Simulation summary

r²SCAN run on Sr2MgSn2 (space group C2/m, #12) finished: formation energy = -0.68 eV/atom
r2SCAN+U run on In3CrO6 (space group P2_1/c, #14) finished: formation energy = -1.97 eV/atom